{"formula": "Al2Fe6PN", "sg": "C2/m", "xc": "DFT-r2SCAN", "total magnetic moment per atom [μ_B/atom]": 1.39}
{"formula": "MnZrO3", "sg": "R3c", "case": "+0.75% biaxial strain in the (0001) plane", "xc": "DFT-HSE06", "total magnetic moment per atom [μ_B/atom]": 0.00}